Simulation summary

Q: What does optB88-vdW give for a neutral antimony vacancy (V_Sb) in AgBa2SbO6 (space group I4/m) (supercell of 50 atoms)?
A: The net spin magnetic moment per cell is 2.996 μB and the largest atomic spin magnetic moment is 0.440 μB.

Q: What does PBE0 give for carbon substituting for nitrogen (C_N) (site 2 of 4) in In2NP (space group P3m1) (substitution level 1/12) (remark: doubtful)?
A: The net spin magnetic moment per cell is 0.500 μB and the largest atomic spin magnetic moment is 0.130 μB.

Q: What does GGA-PBEsol give for gallium substituting for germanium (Ga_Ge) in ordered Ge1.5Si1.5N4 (space group R3) (substitution level 1/6)?
A: The net spin magnetic moment per cell is 0.999 μB and the largest atomic spin magnetic moment is 0.098 μB.

Q: What does BEEF-vdW give for a neutral indium vacancy (V_In) in AlIn2Sc3N6 (space group P2/m) (supercell of 24 atoms) (remark: doubtful: the moment doesn't fit the electron count, so bands are partly filled on this k-mesh)?
A: The net spin magnetic moment per cell is 2.586 μB and the largest atomic spin magnetic moment is 0.345 μB.

Task: estimate the r²SCAN result for selenium substituting for bismuth (Se_Bi) in Bi2Ba5O2 (space group C2/m) (substitution level 1/8).
Answer: net spin magnetic moment per cell 1 μB and largest atomic spin magnetic moment 0.035 μB

Q: What does vdW-DF2 give for iron substituting for niobium (Fe_Nb) in m-NbLaO4 (substitution level 1/4)?
A: The net spin magnetic moment per cell is 3 μB and the largest atomic spin magnetic moment is 2.199 μB.

Q: What does r²SCAN give for the neutral oxygen self-interstitial (O_i) in IrRb4O4 (space group I4/m) (supercell of 36 atoms) (remark: not the ground state; doubtful)?
A: The net spin magnetic moment per cell is 12 μB and the largest atomic spin magnetic moment is 1.374 μB.

Q: What does r²SCAN give for a neutral platinum-on-lanthanum antisite defect (Pt_La) in PtNiLa2O6 (space group C2/m) (supercell of 30 atoms) (remark: not the ground state; doubtful)?
A: The net spin magnetic moment per cell is 7 μB.

Q: What does GGA-PBEsol give for sodium substituting for barium (Na_Ba) (6-fold site) in V2Ba3O8 (space group R-3m) (substitution level 1/6)?
A: The net spin magnetic moment per cell is 1 μB and the largest atomic spin magnetic moment is 0.220 μB.

Q: What does r²SCAN give for aluminum substituting for tantalum (Al_Ta) in Ta2O5 (space group Pmmn) (25% Al substitution)?
A: The net spin magnetic moment per cell is 2 μB and the largest atomic spin magnetic moment is 0.969 μB.

Task: estimate the GGA-PBEsol result for Cl substituting for O (next to 1 H and 1 Se) in KHSeO3 (space group P-1) (1 in 12).
Answer: net spin magnetic moment per cell 1 μB and largest atomic spin magnetic moment 0.226 μB

Task: estimate the GGA-PBEsol result for a neutral magnesium-on-aluminum antisite defect (Mg_Al) in AlMg2NaS4 (space group I-42m) (supercell of 64 atoms).
Answer: net spin magnetic moment per cell 1 μB and largest atomic spin magnetic moment 0.119 μB

Q: What does HSE give for manganese substituting for copper (Mn_Cu) in GaCuZr (space group Pnma) (substitution level 1/8) (remark: doubtful)?
A: The net spin magnetic moment per cell is 4.883 μB.

Task: estimate the HSE result for lead substituting for zirconium (Pb_Zr) in CrTi3Zr2N6 (space group P-1) (substitution level 1/4) (remark: doubtful: a reported test of magnetic order or of stability may not show what is said of it).
Answer: net spin magnetic moment per cell 4.254 μB

Q: What does optB88-vdW+U give for calcium substituting for lanthanum (Ca_La) in FeLa2LiO6 (space group R-3) (substitution level 1/8) (remark: not the ground state)?
A: The net spin magnetic moment per cell is 12.92 μB and the largest atomic spin magnetic moment is 2.780 μB.

Task: estimate the LDA result for antimony substituting for germanium (Sb_Ge) in Cs3GeF7 (space group P4/mbm) (substitution level 1/4).
Answer: net spin magnetic moment per cell 1 μB and largest atomic spin magnetic moment 0.603 μB